Simulation summary

We ran DFT-r2SCAN on Pd2Ni2TiZrHfAs4 (space group Pm, no. 6) and found that its ρλ along the worst axis is 116 ×10⁻¹⁶ Ω m².
We ran r2SCAN+rVV10 on VK2Te3 (space group P-1, no. 2) and found that its number of electrons in occupied 3p states per K atom is 6.0, its normalized first moment of the occupied K 3p projected density of states about the VBM is -13.97 eV, its number of electrons in occupied 3d states per V atom is 3.8, its normalized first moment of the occupied V 3d projected density of states about the VBM is -1.63 eV, its number of electrons in occupied 5s states per Te atom is 1.8 and its normalized first moment of the occupied Te 5s projected density of states about the VBM is -10.34 eV.
We ran DFT-r2SCAN on MoTa5 (space group P2/m, no. 10) and found that its abs. cross section per particle volume (small sphere in water, 400–700 nm) is 15 μm²/μm³ and its abs. cross section per particle volume (small sphere in water, 700–1350 nm) is 5.1 μm²/μm³.
We ran DFT-r2SCAN on TiNa2Sb2S6 (space group C2/m, no. 12) and found that its zz component of the Na electric-field-gradient tensor in its principal axis system is -0.23 ×10²¹ V/m², its asymmetry parameter η of the Na EFG tensor is 0.75, its Na NQCC (absolute value) is 0.588 MHz, its highest nuclear quadrupole resonance frequency of sodium is 0.321 MHz, its zz component of the Ti electric-field-gradient tensor in its principal axis system is -2.50 ×10²¹ V/m² and its asymmetry parameter η of the Ti EFG tensor is 0.12.
When Hf4InGeN2 (space group P-6m2) is calculated with DFT-r2SCAN, the bulk modulus K is 166 GPa.
When TcTeS (space group F-43m, no. 216) is calculated with DFT-HSE06, the computed bandgap energy is 0.25 eV.
When AgPd6Sb (space group P4/mmm, no. 123) is calculated with DFT-r2SCAN, the mean Pd Bader volume is 15.8 Å³, the mean Ag Bader volume is 15.3 Å³ and the mean Sb Bader volume is 16.6 Å³.
When Ga2Ir2NiMnTi2 (space group P-4m2, no. 115) is calculated with DFT-r2SCAN, the interband imaginary permittivity ε″ at 3 eV is 21 and the interband imaginary permittivity ε″ at 5 eV is 13.